Computed values

Q: What does ωB97M-V/SMD//B3LYP-D4 give for H2O2-mediated Nb–O bond scission in the Nb2O5 model cluster NbO(OH)2-ONbO(OH)2 in water without cleavage of the etchant's O–O bond (3 added explicit waters, c(etchant) = 1 mol/L, via initial addition of the new group to the metal) (remark: this method missed its lab check; no saddle was found, so a constrained structure stands in for it; includes the metal's uptake of water; the metal may hold too few waters; forms with a further bridge, which can be much lower, were left out)?
A: The Eel(TS4, Nb–O cleavage) − Eel(separated reactants) is -89.2 kJ/mol.

Task: estimate the ωB97M-V/SMD//B3LYP-D4 result for Si-Si scission by NH2O⁻(aq) (Si model cluster: SiF3-SiH3) (3 additional explicit H₂O, etchant at 1 mol L⁻¹, associative reaction path) (remark: this method missed its lab check).
Answer: electronic energy of the fourth transition state relative to the separated reactants (Si-O forms) -122.0 kJ/mol, ΔE(INT4, adduct) vs. separated reactants -140.5 kJ/mol, electronic energy of the fifth transition state relative to the separated reactants (Si-Si breaks) -104.6 kJ/mol, electronic energy of the fifth intermediate relative to the separated reactants (with the bond broken and a new group on the center) -123.8 kJ/mol, electronic energy of the sixth transition state relative to the separated reactants (H transfer) -110.8 kJ/mol and E_elec(PC) rel. to isolated reactants -241.7 kJ/mol